Simulation summary

## orthorhombic LaAgInGa<sub>2</sub> (#44)
PET-OMAD-S (machine-learned potential) results
ΔE<sub>f</sub>: -0.45 eV/atom

## tetragonal ZrRhPtIn (#119)
HSE06 results
remark: doubtful: it includes the strain energy of another functional's geometry
ΔE<sub>f</sub>: -1.00 eV/atom

## BaLa2Pt3Sn3 (R32)
PET-MAD-S 1.6 (machine-learned potential) results
ΔE<sub>f</sub>: -0.99 eV/atom

## orthorhombic TaTiC (#59)
r²SCAN+rVV10 results
remark: doubtful: it includes the strain energy of another functional's geometry
ΔE<sub>f</sub>: -0.67 eV/atom

## tetragonal Mg<sub>2</sub>AgAlS<sub>4</sub> (#121)
r²SCAN results
ΔE<sub>f</sub>: -1.31 eV/atom

## rhombohedral Y<sub>2</sub>Rh<sub>3</sub>Si (#166)
HSE06 results
ΔE<sub>f</sub>: -1.15 eV/atom

## trigonal GaInAsSb (#156)
r²SCAN results
ΔE<sub>f</sub>: -0.29 eV/atom

## tetragonal WIr<sub>2</sub>In (#123)
OFR2 results
ΔE<sub>f</sub>: -0.23 eV/atom

## tetragonal TiPt<sub>4</sub>Al<sub>3</sub> (#139)
MACE-MPA-0 (machine-learned potential) results
ΔE<sub>f</sub>: -0.94 eV/atom

## tetragonal V<sub>2</sub>Ir<sub>3</sub>In (#123)
PBEsol results
ΔE<sub>f</sub>: -0.37 eV/atom

## orthorhombic CdSb<sub>2</sub> (#33)
rSCAN results
ΔE<sub>f</sub>: -0.07 eV/atom

## Cd4MgTe5 (R3m)
PBEsol results
ΔE<sub>f</sub>: -0.47 eV/atom

## W5MoN6 (P3m1)
PET-OMat-S (machine-learned potential) results
ΔE<sub>f</sub>: -0.19 eV/atom

## trigonal LiNaHgF<sub>6</sub> (#149)
r²SCAN results
ΔE<sub>f</sub>: -1.85 eV/atom

## LaCu4In2 (I4/mmm)
AM05 results
remark: doubtful: it includes the strain energy of another functional's geometry
ΔE<sub>f</sub>: -0.18 eV/atom

## cubic CaLa<sub>2</sub>Se<sub>4</sub> (#227)
r²SCAN results
ΔE<sub>f</sub>: -2.23 eV/atom

## PbSi2CGe2 (Imm2)
optB88-vdW results
ΔE<sub>f</sub>: 0.44 eV/atom

## orthorhombic NbVCu<sub>8</sub> (#65)
HSE06 results
ΔE<sub>f</sub>: 0.08 eV/atom

## orthorhombic GaIn<sub>3</sub>N<sub>4</sub> (#31)
PBEsol results
ΔE<sub>f</sub>: -0.13 eV/atom

## CoNi3Cu2 (P3m1)
PBEsol results
ΔE<sub>f</sub>: 0.01 eV/atom

## tetragonal CaScGa (#129)
r²SCAN results
ΔE<sub>f</sub>: -0.47 eV/atom

## tetragonal Ti<sub>2</sub>InAlC (#123)
MS2 results
remark: doubtful: it includes the strain energy of another functional's geometry
ΔE<sub>f</sub>: -0.37 eV/atom

## rhombohedral In<sub>2</sub>B<sub>3</sub>P<sub>3</sub>As<sub>2</sub> (#160)
PET-OMAD-S (machine-learned potential) results
ΔE<sub>f</sub>: 0.06 eV/atom

## VNbCN (P4/nmm)
HSE06 results
remark: doubtful: it includes the strain energy of another functional's geometry
ΔE<sub>f</sub>: -0.79 eV/atom

## rhombohedral LaNi<sub>2</sub>Si (#166)
HSE06 results
ΔE<sub>f</sub>: -0.68 eV/atom

## hexagonal MoIr<sub>3</sub> (#194)
TPSS results
ΔE<sub>f</sub>: -0.34 eV/atom

## hexagonal VPtNi (#187)
PET-OMat-S (machine-learned potential) results
ΔE<sub>f</sub>: -0.35 eV/atom

## hexagonal Zr<sub>4</sub>AuSnC<sub>2</sub> (#187)
HSE06 results
remark: doubtful: it includes the strain energy of another functional's geometry
ΔE<sub>f</sub>: -0.84 eV/atom

## monoclinic Ti<sub>2</sub>MoAl<sub>2</sub> (#12)
AM05 results
ΔE<sub>f</sub>: -0.30 eV/atom

## monoclinic B<sub>2</sub>Al<sub>2</sub>NAs<sub>3</sub> (#5)
PET-OMat-S (machine-learned potential) results
ΔE<sub>f</sub>: -0.20 eV/atom

## Ta2WMoAs4 (Amm2)
r²SCAN results
ΔE<sub>f</sub>: -0.36 eV/atom

## Ca2PdCu (Fm-3m)
revTPSS results
ΔE<sub>f</sub>: -0.24 eV/atom